Computed values

According to HSE06, orthorhombic CaZnMg2O4 (space group Pmm2) (remark: doubtful: it includes the strain energy of another functional's geometry) has an energy of mixing from CaMgO2 and ZnMgO2 in the Pmmn structure of 30.68 meV/atom.